Calculated properties

Calculations on Al(C2H5)I2 on Al-terminated Al3Ti(110) with rev-vdW-DF2 yield a shortest bond from adsorbate Al to surface Ti of 2.75 Å, a shortest bond from adsorbate Al to surface Al of 2.95 Å, a shortest bond from adsorbate I to surface Al of 2.71 Å, a Al-C bond length within the adsorbate of 2.00 Å, a C-C bond length within the adsorbate of 1.53 Å and a longest Al-I bond length within the adsorbate of 3.00 Å.